According to r2SCAN, an O atom (bonded to 1 In, 1 Ga and 1 Zn; 2.74 Å from the defect) at an O vacancy holding one H (charge +1; as H on metal; the missing O was bonded to 2 In and 2 Zn; nearest metals In at 1.9 Å, In at 2.4 Å, Zn at 2.8 Å, Zn at 2.8 Å and Zn at 3.0 Å) in amorphous InGaZnO4 (cooled at 270 K/ps) (remark: such values missed their lab check; a learned potential made the glass) has an oxygen-17 quadrupolar coupling C_Q of 6.10 MHz and a quadrupolar asymmetry parameter η_Q of 0.40.